Formula & Space group & Case & Theory & net spin moment [Bohr magnetons per atom] \\
\hline
Co2PtNi3 & Amm2 & (010) surface, 6.4 Å film & optPBE-vdW & 1.03 \\